RPBE run on a regular Al-O bond near the interface of Al2O3 on Ga-terminated GaAs(001), 1.2 Å into the amorphous Al2O3 from interface 1, the upper cation-terminated (001) face of GaAs against Al2O3, total charge 0, reaction: Al-O + H2O → Al-OH + H-O (remark: one path at one site in one model; not checked against measurements) finished: relative energy of the initial state (zero: separated neutral site and H2O gas molecule) = 0.18 eV, ΔETS vs. neutral site + H2O(g) = 1.16 eV, energy of the final state with respect to the neutral site plus free H2O = 1.07 eV
HISS run on V_O near the interface of m-HfO2 (001) over amorphous SiO2, 6.0 Å into the amorphous SiO2 from interface 1, total charge 0, reaction: Si-Si + H2O → Si-OH + H-Si (remark: one path at one site in one model; may include a change elsewhere in the stack; not checked against measurements) finished: relative energy of the initial state (zero: separated neutral site and H2O gas molecule) = -0.08 eV, ΔETS vs. neutral site + H2O(g) = 1.99 eV, energy of the final state with respect to the neutral site plus free H2O = -0.71 eV
DFT-HSE06 run on regular near-interface Si–Si bond in SiO2/Si(001) model 3, 1.6 Å into the Si from interface 1, total charge 0, reaction: Si-Si + H2O → Si-OH + H-Si (remark: one path at one site in one model; may include a change elsewhere in the stack; not checked against measurements) finished: relative energy of the initial state (zero: separated neutral site and H2O gas molecule) = 0.24 eV, ΔETS vs. neutral site + H2O(g) = 3.20 eV, energy of the final state with respect to the neutral site plus free H2O = -0.05 eV
DFT-HSE06 run on regular Hf-O bond near the interface of HfO2/nitrided SiO2 on Si(001), 1.1 Å into the amorphous SiO2 from interface 2, the first interface of SiO2 with HfO2, total charge 0, reaction: Hf-O + H2O → Hf-OH + H-O (remark: one path at one site in one model; not checked against measurements) finished: relative energy of the initial state (zero: separated neutral site and H2O gas molecule) = -0.15 eV
HISS run on ordinary near-interface As–As bond in Al2O3/In0.5Ga0.5As(001) (As-terminated substrate), 1.2 Å into the In0.5Ga0.5As from interface 1, the upper As-terminated (001) face of In0.5Ga0.5As against Al2O3, total charge 0, reaction: among the atoms of As-As + H2O, a step that breaks As-Al and O-H and forms As-H (remark: one path at one site in one model; not checked against measurements) finished: relative energy of the initial state (zero: separated neutral site and H2O gas molecule) = -0.22 eV, energy of the final state with respect to the neutral site plus free H2O = -0.74 eV
DFT-HSE06 run on a regular Si-Si bond near the interface of Si4O5N2 on Si(001), 0.1 Å into the amorphous Si4O5N2 from interface 2, total charge 0, reaction: among the atoms of Si-Si + H2O, a step that breaks Si-Si and O-H and forms Si-H, Si-O and Si-H (remark: one path at one site in one model; not checked against measurements) finished: relative energy of the initial state (zero: separated neutral site and H2O gas molecule) = 0.33 eV, energy of the final state with respect to the neutral site plus free H2O = 1.85 eV
RPBE run on ordinary Si–O bond in the vicinity of the interface of amorphous SiO2 on amorphous InGaZnO4, 0.1 Å into the amorphous InGaZnO4 from interface 2, total charge 0, reaction: Si-O + H2O → Si-OH + H-O (remark: one path at one site in one model; not checked against measurements) finished: relative energy of the initial state (zero: separated neutral site and H2O gas molecule) = 1.23 eV, ΔETS vs. neutral site + H2O(g) = 2.53 eV
DFT-r2SCAN run on ordinary Ga–O bond in the vicinity of the interface of amorphous Al2O3 on amorphous In3GaZn2O8, 0.4 Å into the amorphous Al2O3 from interface 1, total charge 0, reaction: Ga-O + H2O → Ga-OH + H-O (remark: one path at one site in one model; may include a change elsewhere in the stack; not checked against measurements) finished: relative energy of the initial state (zero: separated neutral site and H2O gas molecule) = -0.24 eV, ΔETS vs. neutral site + H2O(g) = 0.68 eV
HISS run on regular In-O bond near the interface of amorphous Al2O3 on bixbyite In2O3(001), 0.6 Å into the bixbyite In2O3 from interface 2, total charge 0, reaction: In-O + H2O → In-OH + H-O (remark: one path at one site in one model; the reactants have a lower arrangement; not checked against measurements) finished: relative energy of the initial state (zero: separated neutral site and H2O gas molecule) = 0.49 eV
RPBE run on ordinary bond between two C atoms close to where SiO2 meets the polar faces of 4H-SiC (interface model 4), 1.1 Å into the 4H-SiC from interface 1, the Si face, (0001), of 4H-SiC against SiO2, total charge 0, reaction: C-C + H2O → C-OH + H-C (remark: one path at one site in one model; not checked against measurements) finished: relative energy of the initial state (zero: separated neutral site and H2O gas molecule) = 0.80 eV, ΔETS vs. neutral site + H2O(g) = 4.26 eV, energy of the final state with respect to the neutral site plus free H2O = 2.64 eV
DFT-HSE06 run on an O vacancy near the interface of SiO2 on relaxed Si0.25Ge0.75(001), 0.1 Å into the Si0.25Ge0.75 from interface 1, total charge 0, reaction: Si-Si + H2O → Si-OH + H-Si (remark: one path at one site in one model; not checked against measurements) finished: relative energy of the initial state (zero: separated neutral site and H2O gas molecule) = 0.13 eV, ΔETS vs. neutral site + H2O(g) = 2.33 eV, energy of the final state with respect to the neutral site plus free H2O = 0.43 eV
r2SCAN+rVV10 run on O vacancy in the near-interface region of amorphous SiO2 on a single MoS2 layer, 2.5 Å into the amorphous SiO2 from interface 1, total charge 0, reaction: Si-Si + H2O → Si-OH + H-Si (remark: one path at one site in one model; the reactants have a lower arrangement; not checked against measurements) finished: relative energy of the initial state (zero: separated neutral site and H2O gas molecule) = -0.59 eV
DFT-HSE06 run on a regular Zn-O bond near the interface of amorphous Al2O3 on amorphous InGaZn4O7, 0.2 Å into the amorphous Al2O3 from interface 1, total charge 0, reaction: Zn-O + H2O → Zn-OH + H-O (remark: one path at one site in one model; not checked against measurements) finished: relative energy of the initial state (zero: separated neutral site and H2O gas molecule) = 0.69 eV, ΔETS vs. neutral site + H2O(g) = 2.15 eV, energy of the final state with respect to the neutral site plus free H2O = 0.86 eV
RPBE run on regular Si-O bond near the interface of Al2O3 on Si(001), 0.0 Å into the Si from interface 1, the upper (001) face of Si against Al2O3, total charge 0, reaction: Si-O + H2O → Si-OH + H-O (remark: one path at one site in one model; the bonds that change differ from those named; not checked against measurements) finished: relative energy of the initial state (zero: separated neutral site and H2O gas molecule) = 0.51 eV, ΔETS vs. neutral site + H2O(g) = 2.59 eV, energy of the final state with respect to the neutral site plus free H2O = 1.84 eV
RPBE run on regular Si-N bond near the interface of Si3N4 on the polar faces of GaN, 1.1 Å into the amorphous Si3N4 from interface 2, the N face, (000-1), of GaN against Si3N4, total charge 0, reaction: Si-N + H2O → Si-OH + H-N (remark: one path at one site in one model; the bonds that change differ from those named; an end point may not be fully relaxed; may include a change elsewhere in the stack; not checked against measurements) finished: relative energy of the initial state (zero: separated neutral site and H2O gas molecule) = 0.66 eV